First-principles data

With rev-vdW-DF2, we obtain for the (100) facet of Ca2Pd2Bi (#127) (3.9 Å film) a DOS near E_F (about ±0.2 eV) of 0.526 states/eV per atom. Calculations on the (110) facet of Zr3Te (#123) (5.2 Å film) with HISS (remark: doubtful: it includes the strain energy of another functional's geometry) yield a surface energy γ of 1.38 J/m². Calculations on the (101) facet of Co5BSi2 (#140) (5.8 Å film) with DFT-PBEsol yield a magnetic moment per atom of 0.42 μB per atom. With r2SCAN+SOC, we obtain for Hf substituting for Ti (site 2 of 2) in Ti2AgAl3 (P3m1) (1 in 8) (remark: doubtful: it includes the strain energy of another functional's geometry) an energy of substitution of 0.22 eV. Calculations on Ag3Zn6GaB2O12 (#23) with DFT (LDA) (remark: doubtful: it includes the strain energy of another functional's geometry) yield a formation energy per atom of -1.71 eV atom⁻¹. Calculations on Ga4Al3P7 (I-4m2) with GFN1-xTB (tight binding) yield a G_H of 38.38 GPa, a Hill Young's modulus E_H of 97.15 GPa, a C11 of 127.0 GPa, a C12 of 28.73 GPa, a C13 of 51.61 GPa and a C33 of 103.6 GPa. With DFT-r2SCAN, we obtain for Cu3Ge (P63/mmc) a DOS near E_F (about ±0.4 eV) of 0.262 states/eV per atom. Calculations on Pb at the Ta position in Ba2LaTaO6 (#12) (1 in 4) with optB88-vdW (remark: doubtful: it includes the strain energy of another functional's geometry) yield an energy of substitution of 10.13 eV. Calculations on Cu at the Pt position in PtCoO2 delafossite (1 in 7) with DFT-r2SCAN yield an a-axis length of 2.814 Å, a lattice constant c of 17.77 Å, a doped-site bond distance d_avg, averaged over the 2 nearest neighbours of 1.958 Å and a relative change in volume per atom of -0.672 %. Calculations on the (100) surface of CoNi4Cu5 (C2/m) (12.4 Å film) with HISS (remark: doubtful) yield a work function φ of 4.24 eV. Calculations on AuGa5Te8 (#111) with DFT-PBEsol yield an a-axis length of 5.896 Å and a lattice constant c of 12.05 Å. Calculations on Zr at the W position (site 3 of 4) in W2TiMoSi4 (#25) (1 in 8) with DFT-HSE06 yield a DOS near E_F (about ±0.4 eV) of 0.325 states/eV per atom. Calculations on Ge3As2P (C2/m) with r2SCAN+D3(BJ) yield a mean layer spacing of 6.707 Å. Calculations on As substituting for Sb (site 3 of 3) in In3Ga2Sb5 (F222) (1 in 15) with B3LYP yield a calculated largest energy gap near the Fermi level of 0.350 eV and a calculated energy separation between the highest filled and lowest empty states of 0.350 eV. With DFT-r2SCAN, we obtain for ZrSe2 (#12) a DOS near E_F (about ±0.4 eV) of 0.237 states/eV per atom, a G_H of 33.38 GPa, a Hill Young's modulus E_H of 84.84 GPa, an isotropic Poisson ratio (VRH) of 0.271, a v_L (polycrystal) of 4.104 km s⁻¹ and a transverse sound velocity v_t of the polycrystalline aggregate of 2.300 km s⁻¹. With DFT-PBEsol, we obtain for Br at the S position in NiRh2S4 (#141) (1 in 16) an energy of substitution of 0.63 eV.